When antiperovskite TlTi3N is calculated with GGA-PBE, the bulk modulus B is 152 GPa. We ran r²SCAN on the niobium tungsten oxide NbWO4 (Cmmm) and found that its calculated band gap is 0.00 eV. Measurements on TiB2 (P6/mmm) at ambient pressure find a band gap of 0 eV (a metal, no gap). When titanium diboride (P6/mmm) (at a pressure of 16 GPa) is calculated with MS2, the calculated band gap is 0.00 eV. When the sodium lanthanum molybdenum oxide NaLaMoO5 (P4/nmm) is calculated with HSE06@PBE, the calculated band gap is 4.81 eV.